DFT results

## GaAlSc<sub>6</sub>Si<sub>4</sub> [C2/m]
optB86b-vdW results
remark: doubtful: it includes the strain energy of another functional's geometry
mixing enthalpy with respect to Immm Sc<sub>3</sub>AlSi<sub>2</sub> and Immm Sc<sub>3</sub>GaSi<sub>2</sub>: -0.054 meV/atom